Computed values

fluorinated wurtzite ZnO (10-10) surface with an F coverage of 11.9 nm⁻², reaction Zn* + 2 F* + 2 PEt3(g) → Zn vacancy + ZnF2(PEt3)2(g) at a top Zn atom (originally bonded to 4 F and 1 O), surface area of 1.34 nm² per cell | HSE06-D3(BJ)//r²SCAN+rVV10 (remark: not checked against measurements; the surface is metastable, as it has a lower form) | overall reaction energy per atom removed: 0.32 eV